We ran binary-encounter-Bethe (BEB) theory on G0W0 levels//ωB97X-D3(BJ) on gaseous AsH2(OiPr) (name: isopropoxyarsine) (remark: not checked against measurements) and found that its σ_ion (total, electron impact, 12 eV) is 0.508 Å², its σ_ion (total, electron impact, 15 eV) is 2.04 Å², its σ_ion (total, electron impact, 20 eV) is 5.45 Å², its σ_ion (total, electron impact, 30 eV) is 10.4 Å², its σ_ion (total, electron impact, 50 eV) is 14.3 Å² and its σ_ion (total, electron impact, 70 eV) is 15.1 Å².
We ran binary-encounter-Bethe (BEB) theory on G0W0 levels//ωB97X-D3(BJ) on gaseous LaCl3(thf) (name: trichloro(tetrahydrofuran)lanthanum) (remark: not checked against measurements) and found that its σ_ion (total, electron impact, 12 eV) is 0.947 Å², its σ_ion (total, electron impact, 15 eV) is 4.69 Å², its σ_ion (total, electron impact, 20 eV) is 10.8 Å², its σ_ion (total, electron impact, 30 eV) is 19.5 Å², its σ_ion (total, electron impact, 50 eV) is 26.6 Å² and its σ_ion (total, electron impact, 70 eV) is 27.9 Å².
When gaseous GeMe2F2 (name: difluorodimethylgermane) is calculated with binary-encounter-Bethe (BEB) theory on G0W0 levels//ωB97X-D3(BJ) (remark: not checked against measurements), the σ_ion (total, electron impact, 12 eV) is 0.0285 Å², the σ_ion (total, electron impact, 15 eV) is 0.409 Å², the σ_ion (total, electron impact, 20 eV) is 2.62 Å², the σ_ion (total, electron impact, 30 eV) is 6.29 Å², the σ_ion (total, electron impact, 50 eV) is 9.72 Å² and the σ_ion (total, electron impact, 70 eV) is 10.8 Å².
When gaseous GaH2F (name: fluorodihydridogallium) is calculated with binary-encounter-Bethe (BEB) theory on G0W0 levels//ωB97X-D3(BJ) (remark: not checked against measurements), the σ_ion (total, electron impact, 12 eV) is 0.00533 Å², the σ_ion (total, electron impact, 15 eV) is 0.341 Å², the σ_ion (total, electron impact, 20 eV) is 1.32 Å², the σ_ion (total, electron impact, 30 eV) is 2.79 Å², the σ_ion (total, electron impact, 50 eV) is 4.26 Å² and the σ_ion (total, electron impact, 70 eV) is 4.79 Å².